MgO in Fm-3m, Cu on Mg's site, charge +1, spin 1, about Oh symmetry, nucleus: Mg with 6 O at 2.07 to 2.21 Å, 4.24 Å from the atom with the most spin, mean of 6 alike | hybrid DFT (HSE06) (remark: the isotropic part lacks core polarization) | ²⁵Mg HFC principal component Aii (smallest in magnitude): -0.17 MHz | intermediate-magnitude principal value of the ²⁵Mg hyperfine tensor: -0.17 MHz | magnesium-25 hyperfine interaction along the principal axis of strongest coupling: -0.74 MHz